{"formula": "InRh3Mg2", "sg": "P4/mmm", "xc": "DFT (r2SCAN)", "absorption of a small sphere in water (400 to 700 nm) [μm²/μm³]": 23, "absorption of a small sphere in water (700 to 1350 nm) [μm²/μm³]": 7.1}
{"formula": "InAuSrBa", "sg": "Amm2", "xc": "DFT (r2SCAN)", "absorption of a small sphere in water (400 to 700 nm) [μm²/μm³]": 36, "absorption of a small sphere in water (700 to 1350 nm) [μm²/μm³]": 8.8}
{"formula": "YUPt6", "sg": "P4/mmm", "xc": "DFT (r2SCAN)", "absorption of a small sphere in water (400 to 700 nm) [μm²/μm³]": 6.4, "absorption of a small sphere in water (700 to 1350 nm) [μm²/μm³]": 2.4}
{"formula": "YBa2S3", "sg": "C2/m", "xc": "r²SCAN+rVV10", "absorption of a small sphere in water (400 to 700 nm) [μm²/μm³]": 2.2, "absorption of a small sphere in water (700 to 1350 nm) [μm²/μm³]": 34}
{"formula": "In5Mg6", "sg": "Cmmm", "xc": "DFT (r2SCAN)", "absorption of a small sphere in water (400 to 700 nm) [μm²/μm³]": 7.5, "absorption of a small sphere in water (700 to 1350 nm) [μm²/μm³]": 2.5}
{"formula": "Eu2PBr", "sg": "R-3m", "xc": "r²SCAN+rVV10", "absorption of a small sphere in water (400 to 700 nm) [μm²/μm³]": 9.3, "absorption of a small sphere in water (700 to 1350 nm) [μm²/μm³]": 8.5}
{"formula": "Y6Ge3Se2S", "sg": "C2/m", "xc": "DFT (r2SCAN)", "absorption of a small sphere in water (400 to 700 nm) [μm²/μm³]": 15, "absorption of a small sphere in water (700 to 1350 nm) [μm²/μm³]": 6.5}
{"formula": "Ba10Bi4O3", "sg": "I4/mmm", "xc": "r²SCAN+rVV10", "absorption of a small sphere in water (400 to 700 nm) [μm²/μm³]": 10, "absorption of a small sphere in water (700 to 1350 nm) [μm²/μm³]": 10}
{"formula": "La3Sb2As", "sg": "Immm", "xc": "r²SCAN+rVV10", "absorption of a small sphere in water (400 to 700 nm) [μm²/μm³]": 11, "absorption of a small sphere in water (700 to 1350 nm) [μm²/μm³]": 4.8}
{"formula": "Sc4Cu3Al", "sg": "P4/mmm", "xc": "DFT (r2SCAN)", "absorption of a small sphere in water (400 to 700 nm) [μm²/μm³]": 21, "absorption of a small sphere in water (700 to 1350 nm) [μm²/μm³]": 9.9}
{"formula": "PdGa3", "sg": "Pnma", "xc": "DFT (r2SCAN)", "absorption of a small sphere in water (400 to 700 nm) [μm²/μm³]": 11, "absorption of a small sphere in water (700 to 1350 nm) [μm²/μm³]": 3.5}
{"formula": "Zr3IrPd2", "sg": "Cmmm", "xc": "DFT (r2SCAN)", "absorption of a small sphere in water (400 to 700 nm) [μm²/μm³]": 21, "absorption of a small sphere in water (700 to 1350 nm) [μm²/μm³]": 4.4}